Within ωB97M-V//ωB97X-D3(BJ), gaseous Sn(SH)3 (name: tris(sulfanyl)tin) is found to have a proportion of S 3p character in the extra electron's orbital in the optimised anion structure of 42 %, a proportion of Sn 5p character in the extra electron's orbital in the optimised anion structure of 30 %, a proportion of Sn 5s character in the extra electron's orbital in the optimised anion structure of 23 % and a root-mean-square (RMS) radius of the orbital occupied by the extra electron in the geometry-optimized anion of 2.3 Å. gaseous IrS3 (name: iridium trisulfide) was studied in ωB97M-V//ωB97X-D3(BJ), where its proportion of S 3p character in the extra electron's orbital in the optimised anion structure equals 70 %, its proportion of Ir 5d character in the extra electron's orbital in the optimised anion structure equals 30 % and its root-mean-square (RMS) radius of the orbital occupied by the extra electron in the geometry-optimized anion equals 1.8 Å. Within ωB97M-V//ωB97X-D3(BJ), gaseous Sn(SH)4 (name: tetrakis(sulfanyl)tin) is found to have a proportion of S 3p character in the extra electron's orbital in the optimised anion structure of 51 %, a proportion of Sn 5s character in the extra electron's orbital in the optimised anion structure of 26 %, a proportion of Sn 5p character in the extra electron's orbital in the optimised anion structure of 18 % and a root-mean-square (RMS) radius of the orbital occupied by the extra electron in the geometry-optimized anion of 2.5 Å. gaseous SOCl2 (name: thionyl chloride) was studied in ωB97M-V//ωB97X-D3(BJ), where its proportion of S 3p character in the extra electron's orbital in the optimised anion structure equals 53 %, its proportion of O 2p character in the extra electron's orbital in the optimised anion structure equals 29 %, its proportion of Cl 3p character in the extra electron's orbital in the optimised anion structure equals 16 % and its root-mean-square (RMS) radius of the orbital occupied by the extra electron in the geometry-optimized anion equals 1.7 Å.